Computed values

* amorphous 5:1:6 indium-gallium-zinc oxide, O atom (bonded to 2 In and 2 Zn; 3.74 Å from the defect) at an O vacancy with one H 3.3 Å away (charge -1; as H on metal; the missing O was bonded to 2 In and 2 Zn; the metals nearest to the vacant site are In at 1.6 Å, Zn at 1.8 Å, Zn at 2.0 Å, Zn at 2.3 Å and Zn at 3.6 Å): HSE06 on r2SCAN geometries (remark: such values missed their lab check; a learned potential made the glass; it may ionize in a larger cell; metals trap two of the electrons, and in HSE06 such forms are almost never as stable as charge +1) ¹⁷O quadrupolar coupling constant C_Q 3.25 MHz
* amorphous 1:1:2 indium-gallium-zinc oxide, O atom (bonded to 1 Ga and 3 Zn; 3.30 Å from the defect) at an O vacancy with one H 3.7 Å away (charge -1; as H on metal; the missing O was bonded to 2 Ga and 1 Zn; the metals nearest to the vacant site are Zn at 1.4 Å, In at 1.9 Å, Zn at 2.3 Å, Ga at 3.0 Å and Zn at 3.3 Å): HSE06 on r2SCAN geometries (remark: such values missed their lab check; a learned potential made the glass; metals trap two of the electrons, and in HSE06 such forms are almost never as stable as charge +1; the sign means little, as η is near 1) ¹⁷O quadrupolar coupling constant C_Q -2.95 MHz
* amorphous Ga-Zn-O with Ga:Zn = 1:1, O atom (bonded to 1 Ga and 2 Zn; 3.66 Å from the defect) at an O vacancy (charge +2; the missing O was bonded to 1 Ga and 3 Zn; nearest metals Ga at 2.1 Å, Zn at 2.2 Å, Zn at 2.3 Å, Zn at 2.4 Å and Zn at 3.7 Å): HSE06 on r2SCAN geometries (remark: such values missed their lab check; a learned potential made the glass) ¹⁷O quadrupolar coupling constant C_Q 5.92 MHz
* amorphous In-Zn oxide (In:Zn = 1:5), O atom (bonded to 2 In and 1 Zn; to 3 In and 1 Zn without the defect; 3.02 Å from the defect) at an O vacancy (charge 0; the missing O was bonded to 1 In and 3 Zn; nearest metals Zn at 1.6 Å, Zn at 2.1 Å, Zn at 2.3 Å, In at 2.6 Å and Zn at 3.3 Å): HSE06 on r2SCAN geometries (remark: such values missed their lab check; a learned potential made the glass) ¹⁷O quadrupolar coupling constant C_Q 4.08 MHz
* amorphous In-Ga-O with In:Ga = 1:2, O atom (bonded to 1 In and 2 Ga; to 1 In and 3 Ga without the defect; 2.28 Å from the defect) at an O vacancy (charge +2; the missing O was bonded to 3 In and 1 Ga; nearest metals Ga at 2.3 Å, In at 2.3 Å, In at 2.4 Å, In at 2.7 Å and Ga at 2.9 Å): LAK on r2SCAN geometries (remark: such values missed their lab check; a learned potential made the glass) ¹⁷O quadrupolar coupling constant C_Q 6.16 MHz
* amorphous 2:3:1 indium-gallium-zinc oxide, O atom (bonded to 2 Ga and 1 Zn; 2.65 Å from the defect) at an O vacancy (charge +2; the missing O was bonded to 1 In, 2 Ga and 1 Zn; nearest metals Zn at 2.2 Å, Ga at 2.3 Å, Ga at 2.3 Å, In at 2.5 Å and Ga at 3.3 Å): HSE06 on r2SCAN geometries (remark: such values missed their lab check; a learned potential made the glass; includes a lasting rearrangement of the glass) ¹⁷O quadrupolar coupling constant C_Q 5.34 MHz
* amorphous In-Zn-O with In:Zn = 2:1, O atom (bonded to 3 In and 1 Zn at 1.97 to 2.35 Å), pristine structure from quench run 6: HSE06 on r2SCAN geometries (remark: such values missed their lab check; a learned potential made the glass) ¹⁷O quadrupolar coupling constant C_Q 5.63 MHz
* amorphous In-Ga-Zn oxide (In:Ga:Zn = 1:3:6), O atom (bonded to 1 Ga and 2 Zn at 1.85 to 2.03 Å), defect-free, quenched sample 8: DFT-r2SCAN (remark: such values missed their lab check; a learned potential made the glass) ¹⁷O quadrupolar coupling constant C_Q 5.63 MHz, EFG asymmetry parameter η 0.40
* amorphous Ga-Zn-O with Ga:Zn = 1:2, O atom (bonded to 2 Ga and 1 Zn; 2.71 Å from the defect) at an O vacancy holding two H (charge +2; as one H on metal and a hydroxyl; the missing O was bonded to 1 Ga and 3 Zn; nearest metals Ga at 1.7 Å, Zn at 2.1 Å, Zn at 2.3 Å, Zn at 2.9 Å and Ga at 3.4 Å): LAK on r2SCAN geometries (remark: such values missed their lab check; a learned potential made the glass) ¹⁷O quadrupolar coupling constant C_Q 5.18 MHz
* amorphous Ga-Zn oxide (Ga:Zn = 5:1), O atom (bonded to 2 Ga and 2 Zn at 1.84 to 2.10 Å), defect-free, quenched sample 3: DFT-r2SCAN (remark: such values missed their lab check; a learned potential made the glass; the sign means little, as η is near 1) ¹⁷O quadrupolar coupling constant C_Q -3.43 MHz, EFG asymmetry parameter η 0.99
* amorphous 1:4:1 indium-gallium-zinc oxide, O atom (bonded to 1 In and 3 Zn at 1.95 to 2.12 Å), pristine structure from quench run 4: DFT-r2SCAN (remark: such values missed their lab check; a learned potential made the glass) ¹⁷O quadrupolar coupling constant C_Q 2.13 MHz, EFG asymmetry parameter η 0.59
* amorphous 4:1:1 indium-gallium-zinc oxide, O atom (bonded to 4 In and 1 Zn at 2.08 to 2.53 Å), pristine structure from quench run 5: HSE06 on r2SCAN geometries (remark: such values missed their lab check; a learned potential made the glass) ¹⁷O quadrupolar coupling constant C_Q -0.96 MHz